At the DFT-PBEsol level, an Al_Mg center in MgZr4Cu (#123) (site fraction 1/4) shows an electronic DOS in a window of about ±0.4 eV centered on the Fermi energy of 0.859 states/eV per atom.
At the DFT-HSE06 level, a (010) slab of CsAsH (#12) (5.6 Å slab) shows a calculated band gap of 1.25 eV.
According to DFT-HSE06, ordered RbI0.25Cl1.75 (#38) has a ΔHf of -1.32 eV per atom.
At the PBEsol+DMFT level, TiAsSe4 (#10) shows a long-time d-shell moment in the paramagnet (maximum over sites) of 0.068 Bohr magnetons, a largest instantaneous d-shell magnetic moment of 1.481 Bohr magnetons and a mass enhancement m*/m of 1.033.
At the optB88-vdW level, a W_Re center in NaReF6 (#225) (site fraction 1/4) (remark: doubtful: it includes the strain energy of another functional's geometry) shows a substitution energy of -2.86 eV.
According to rMS-RPBEl, a Sc_Al center (site 2 of 5) in titanium trialuminide (#139) (4.17% Sc doping) has an electronic DOS in a window of about ±0.4 eV centered on the Fermi energy of 0.464 states/eV per atom.
At the DFT-r2SCAN level, Fe substituting for Co (next to 9 Co and 3 Ni) in Co3Ni2Cu3 (R3m) (16.7% Fe) shows an electronic DOS in a window of about ±0.4 eV centered on the Fermi energy of 0.748 states/eV per atom, a spin polarization ratio near the Fermi energy of -59.22 %, a total magnetization of the cell of 14.11 Bohr magnetons and a max. atomic spin moment ms of 2.894 Bohr magnetons.
At the DFT-HSE06 level, a (010) slab of InAlPAs (#8) (4.1 Å slab) shows a calculated band gap of 2.60 eV.
According to DFT-r2SCAN, Ca2AuGa (P4/mmm) has an electronic DOS in a window of about ±0.4 eV centered on the Fermi energy of 0.542 states/eV per atom.
At the DFT-HSE06 level, a (10-10) slab of Co2Ni2Cu (#164) (6.4 Å slab) (remark: doubtful: it includes the strain energy of another functional's geometry) shows a surface energy per unit area of 1.79 J/m2.
According to DFT-HSE06, a (100) slab of Pt8Ge (#139) (12.4 Å slab) has a WF of 5.07 eV.
According to DFT-HSE06, a neutral V_Ba center (9-fold site) in Ba3Ru2O7 (#139) (24-atom host supercell) (remark: doubtful) has a total magnetization of the cell of 10.11 Bohr magnetons.
At the DFT-PBEsol level, Ca2AgCu2 (#15) shows a ΔHf of -0.16 eV per atom.
According to r2SCAN+SOC, Sr2La2MgIn3 (R3m) has an electronic DOS in a window of about ±0.4 eV centered on the Fermi energy of 0.657 states/eV per atom.
At the DFT-HSE06 level, a (110) slab of V3Rh2Pt (#123) (3.8 Å slab) (remark: doubtful: it includes the strain energy of another functional's geometry) shows a surface energy per unit area of 2.69 J/m2.
According to DFT-r2SCAN, Pb substituting for Zr (next to 6 N) in HfZr3CN3 (P4mm) (1 in 12) has a substitution energy of 6.83 eV.
At the DFT (LDA) level, a P_As center (site 4 of 7) in Ga4Al3As7 (#44) (site fraction 1/14) (remark: doubtful: it includes the strain energy of another functional's geometry) shows a substitution energy of -0.14 eV.
At the BEEF-vdW level, the (11-20) surface of TiNb2N3 (P-6m2) (8.7 Å film) (remark: doubtful: it includes the strain energy of another functional's geometry) shows a surface energy per unit area of 2.75 J/m2.
At the DFT-r2SCAN level, a (010) slab of RbKSe5 (#8) (16.8 Å slab) shows an IP of 4.53 eV.
At the r2SCAN+D3(BJ) level, an As_S center in W2SSeTe2 (#156) (site fraction 1/4) shows a substitution energy of 1.57 eV.
At the vdW-DF-cx level, Zr4C3P (#166) shows an electronic DOS in a window of about ±0.2 eV centered on the Fermi energy of 0.173 states/eV per atom.
At the r2SCAN+D3(BJ)-ATM level, a (100) slab of Ca2Mg5Y (#139) (8.0 Å slab) shows a surface energy per unit area of 0.83 J/m2.
According to DFT-r2SCAN, SrRuIrO6 (P312) (remark: doubtful) has an a-axis lattice constant of 5.259 Å and a unit-cell parameter c of 5.211 Å.
At the LDA+U level, the (11-20) surface of KUF6 (R-3) (3.8 Å film) shows a magnetic moment per atom of 0.12 μ_B/atom.
At the PET-OMat-S (machine-learned potential) level, NiNbGe2 (P4/nmm) shows a ΔHf of -0.36 eV per atom.
At the DFT (LDA) level, the (11-20) surface of V4GeSiN2 (P-6m2) (7.3 Å film) shows a WF of 4.45 eV.
According to DFT-PBEsol, a (100) slab of cadmium selenate (#31) (13.1 Å slab) has a surface energy per unit area of 0.36 J/m2.
According to optB88-vdW, the (110) surface of V5Mo (C2/m) (11.0 Å film) has an electronic DOS in a window of about ±0.2 eV centered on the Fermi energy of 1.484 states/eV per atom.
According to DFT-PBEsol, Pd3Pt3AlIn (#12) has a longitudinal sound velocity vl (polycrystalline) of 4.580 km/s, a transverse wave speed cT in a polycrystalline solid of 2.184 km/s and a θD from elastic constants of 295.9 K.
According to r2SCAN+D3(BJ), Bi substituting for Se (site 3 of 4) in TaMo3Se8 (P-6m2) (12.5% Bi) has an a-axis lattice constant of 3.339 Å, a unit-cell parameter c of 26.56 Å, an average bond length at the dopant site (3 nearest neighbors) of 2.974 Å and an atomic volume change ΔΩ/Ω0 of 2.348 %.
At the DFT (LDA) level, the (101) surface of MgZr2Ir3 (P4/mmm) (12.4 Å film) shows a WF of 3.88 eV.
According to DFT-PBEsol, a (010) slab of Ta3Nb2VC6 (#12) (14.0 Å slab) has an electronic DOS in a window of about ±0.2 eV centered on the Fermi energy of 0.484 states/eV per atom.